DFT results

With r²SCAN, against HSE06's band edges, we obtain for Cr at the Ti position in TiMgN$_{2}$ (space group R-3m) a donor ionization energy of 0.94 eV, an acceptor ionization energy of 0.34 eV and a trap depth of the deepest defect level, relative to the nearest band edge of 0.34 eV. With r²SCAN+rVV10, against HSE06's band edges, we obtain for Fe at the Mg position in NiAs-type MgTe (space group P6$_{3}$/mmc) a donor ionization energy of 1.15 eV and a trap depth of the deepest defect level, relative to the nearest band edge of 0.36 eV. With r²SCAN, against HSE06's band edges, we obtain for Zr at the Ta position in ferroelectric TaLiO$_{3}$ (space group R3c) a donor ionization energy of 4.45 eV, an acceptor ionization energy of 1.04 eV and a trap depth of the deepest defect level, relative to the nearest band edge of 1.04 eV. Calculations on a substitutional Ag atom in B (space group Pnnm) with r²SCAN, against HSE06's band edges yield a donor ionization energy of 0.43 eV, an acceptor ionization energy of 1.92 eV and a trap depth of the deepest defect level, relative to the nearest band edge of 0.98 eV. Calculations on Mg at the vanadium position in scheelite VScO$_{4}$ with r²SCAN, against HSE06's band edges yield a donor ionization energy of 3.08 eV, an acceptor ionization energy of 1.30 eV and a trap depth of the deepest defect level, relative to the nearest band edge of 1.79 eV. Calculations on a N interstitial in Au$_{3}$K$_{2}$CsSb$_{2}$ (space group R-3m) with r²SCAN+rVV10, against HSE06's band edges yield a donor ionization energy of 1.02 eV, an acceptor ionization energy of 0.82 eV and a trap depth of the deepest defect level, relative to the nearest band edge of 0.52 eV. With r²SCAN, against HSE06's band edges, we obtain for Na at the Ca position in Ruddlesden-Popper Ti$_{2}$Ca$_{3}$O$_{7}$ a donor ionization energy of 3.10 eV, an acceptor ionization energy of 0.96 eV and a trap depth of the deepest defect level, relative to the nearest band edge of 0.96 eV. Calculations on a Cd interstitial in TaZn$_{2}$N$_{3}$ (space group Cmc2$_{1}$) with r²SCAN, against HSE06's band edges yield a donor ionization energy of 0.72 eV and a trap depth of the deepest defect level, relative to the nearest band edge of 0.72 eV. Calculations on interstitial As in MgHg4S5 (space group I-4m2) with a hydrogen-like model (on r²SCAN+rVV10's band mass) (remark: a hydrogen-like estimate) yield a donor ionization energy of 0.01 eV and a trap depth of the deepest defect level, relative to the nearest band edge of 0.01 eV. Calculations on a Cu interstitial in SnCaTeO$_{6}$ (space group P312) with r²SCAN, against HSE06's band edges yield a donor ionization energy of 0.90 eV and a trap depth of the deepest defect level, relative to the nearest band edge of 2.29 eV. With r²SCAN, against HSE06's band edges, we obtain for Ni on Ga's site in Ga3AlP4 (space group I-42m) a donor ionization energy of 2.23 eV, an acceptor ionization energy of 0.80 eV and a trap depth of the deepest defect level, relative to the nearest band edge of 0.80 eV. Calculations on Ni on Al's site in Ca11Al14O32 (space group C2) with r²SCAN, against HSE06's band edges yield a donor ionization energy of 4.03 eV, a depth of the deepest energy level introduced by nickel of 1.52 eV and an acceptor ionization energy of 3.38 eV. Calculations on Bi at the Te position in GaMg$_{2}$AgTe$_{4}$ (space group I-42m) with r²SCAN+rVV10, against HSE06's band edges yield a donor ionization energy of 1.93 eV, an acceptor ionization energy of 1.11 eV and a trap depth of the deepest defect level, relative to the nearest band edge of 1.07 eV. With r²SCAN, against HSE06's band edges, we obtain for Pd on Ti's site in CaTi2O5 (space group Pmmn) a donor ionization energy of 3.02 eV, an acceptor ionization energy of 3.02 eV and a trap depth of the deepest defect level, relative to the nearest band edge of 1.81 eV. Calculations on a C interstitial in ZnCdGe$_{2}$P$_{4}$ (space group I-4) with r²SCAN, against HSE06's band edges yield a donor ionization energy of 1.05 eV and a trap depth of the deepest defect level, relative to the nearest band edge of 0.79 eV. Calculations on a Mg self-interstitial in Nb$_{2}$Mg$_{4}$O$_{9}$ (space group P-3c1) with r²SCAN, against HSE06's band edges yield a donor ionization energy of 0.97 eV, an acceptor ionization energy of 4.62 eV and a trap depth of the deepest defect level, relative to the nearest band edge of 0.97 eV. With r²SCAN, against HSE06's band edges, we obtain for Ti at the Ga position in TaGaO$_{4}$ (space group Pnc2) a donor ionization energy of 1.21 eV, an acceptor ionization energy of 4.63 eV and a trap depth of the deepest defect level, relative to the nearest band edge of 1.21 eV. Calculations on a Mg interstitial in 1T-TiS$_{2}$ (space group P-3m1) with a hydrogen-like model (on r²SCAN+rVV10's band mass) (remark: a hydrogen-like estimate) yield a donor ionization energy of 0.00 eV and a trap depth of the deepest defect level, relative to the nearest band edge of 0.01 eV. With r²SCAN, against HSE06's band edges, we obtain for N on O's site in β-Ga2O3 (space group C2/m) a donor ionization energy of 2.80 eV, an acceptor ionization energy of 3.02 eV and a trap depth of the deepest defect level, relative to the nearest band edge of 1.38 eV. Calculations on a H interstitial in stannite-type SnHgCu$_{2}$Te$_{4}$ with a hydrogen-like model (on r²SCAN's band mass) (remark: a hydrogen-like estimate) yield a donor ionization energy of 0.01 eV and a trap depth of the deepest defect level, relative to the nearest band edge of 0.01 eV. With r²SCAN, against HSE06's band edges, we obtain for a Cl interstitial in triclinic WO$_{3}$ (space group P-1) a donor ionization energy of 0.60 eV, an acceptor ionization energy of 2.37 eV and a trap depth of the deepest defect level, relative to the nearest band edge of 1.31 eV. Calculations on Mn at the P position in wurtzite-derived Mg$_{2}$PN$_{3}$ with r²SCAN, against HSE06's band edges yield a donor ionization energy of 4.27 eV, an acceptor ionization energy of 2.67 eV and a trap depth of the deepest defect level, relative to the nearest band edge of 2.40 eV. Calculations on a Br interstitial in SiP$_{2}$O$_{7}$ (space group P6$_{3}$/m) with r²SCAN, against HSE06's band edges yield a donor ionization energy of 6.36 eV, an acceptor ionization energy of 4.01 eV and a trap depth of the deepest defect level, relative to the nearest band edge of 4.01 eV. Calculations on Cu on Ag's site in chalcopyrite AgInS2 (space group I-42d) with r²SCAN, against HSE06's band edges yield a donor ionization energy of 1.29 eV, a trap depth of the deepest defect level, relative to the nearest band edge of 0.18 eV, a defect PL peak position of 1.13 eV and a classical barrier for nonradiative carrier capture of 1.92 eV. With a hydrogen-like model (on r²SCAN+rVV10's band mass), we obtain for interstitial Be in MgZnSn2As4 (space group I-4) (remark: a hydrogen-like estimate) a donor ionization energy of 0.01 eV and a trap depth of the deepest defect level, relative to the nearest band edge of 0.02 eV. With r²SCAN, against HSE06's band edges, we obtain for Cu on Zn's site in Zn2GaPN4 (space group I-4) a donor ionization energy of 3.25 eV, an acceptor ionization energy of 2.14 eV, a trap depth of the deepest defect level, relative to the nearest band edge of 1.74 eV, a defect PL peak position of 1.74 eV and a classical barrier for nonradiative carrier capture of 1.88 eV. With r²SCAN, against HSE06's band edges, we obtain for the O vacancy in normal spinel Al$_{2}$MgO$_{4}$ a donor ionization energy of 3.03 eV and a trap depth of the deepest defect level, relative to the nearest band edge of 3.21 eV. With r²SCAN, against HSE06's band edges, we obtain for K on Ba's site in Ba2ErBiO6 (space group C2/m) (remark: 4f levels left out) a donor ionization energy of 2.98 eV, a trap depth of the deepest defect level, relative to the nearest band edge of 0.69 eV and an acceptor ionization energy of 0.69 eV. Calculations on Bi at the Ti position in Ti$_{2}$ON$_{2}$ (space group P1) with r²SCAN, against HSE06's band edges yield a donor ionization energy of 0.89 eV, an acceptor ionization energy of 1.20 eV and a trap depth of the deepest defect level, relative to the nearest band edge of 0.89 eV. With r²SCAN, against HSE06's band edges, we obtain for Ti on Bi's site in Bi14WO24 (space group P1) a donor ionization energy of 0.67 eV, an acceptor ionization energy of 3.32 eV, a trap depth of the deepest defect level, relative to the nearest band edge of 0.67 eV, a defect PL peak position of 2.21 eV and a classical barrier for nonradiative carrier capture of 1.34 eV. With r²SCAN, against HSE06's band edges, we obtain for a Fe interstitial in rhombohedral perovskite AlBiO$_{3}$ a donor ionization energy of 0.62 eV and a trap depth of the deepest defect level, relative to the nearest band edge of 1.99 eV. Calculations on Ti at the Si position in delta′-SrSiO$_{3}$ with r²SCAN, against HSE06's band edges yield a donor ionization energy of 5.36 eV, an acceptor ionization energy of 5.26 eV and a trap depth of the deepest defect level, relative to the nearest band edge of 1.25 eV.